First-principles data

tetragonal rutile VO$_{2}$ | PBE | DOS near E$_{F}$ (about ±0.2 eV): 0.512 states/eV per atom | spin polarization near the Fermi level: 96.57 % | maximum local spin moment: 0.839 μB
NiPtZr$_{2}$ in No. 38, +1.5% biaxial strain in the (001) plane | PBEsol | DOS near E$_{F}$ (about ±0.2 eV): 0.690 states/eV per atom | mean carrier speed at the Fermi energy: 3.297 10⁵ m/s | E(ε) − E(0): 5.867 meV atom⁻¹ | average of the two in-plane principal stresses (tension taken as positive): 3.303 GPa
TiWS$_{2}$Se$_{2}$ in No. 156 | rSCAN (remark: doubtful) | DOS near E$_{F}$ (about ±0.2 eV): 0.142 states/eV per atom
FeVO3 in R3c | r2SCAN | DOS near E$_{F}$ (about ±0.2 eV): 0.365 states/eV per atom | spin polarization near the Fermi level: -100 % | maximum local spin moment: 3.701 μB